First-principles data

Formula	System	Theory	Remark	Rh 3d5/2 XPS peak position on a Fermi-referenced binding-energy scale calibrated with one measured line [eV]	Rh 3d5/2 core-level shift with respect to the substrate line [eV]	Initial-state Rh 3d5/2 chemical shift referenced to the substrate signal [eV]	Final-state term of ΔEB(Rh 3d5/2) relative to the substrate peak [eV]
bare Rh(111)	surface Rh atom (bonded to 9 Rh, and to Cl and Al of the adsorbate; 0.1 Å above the adsorbate-free surface's top heavy atom) beside intact adsorbed AlMe2Cl, coverage 1.01 per nm²	r2SCAN ΔSCF on r2SCAN+rVV10 geometries	its lab check passed, but had no case like this; partly dissociated, with a bond stretched by over 18%; at best metastable, as a reacted form is lower	307.01	-0.21	-0.30	0.09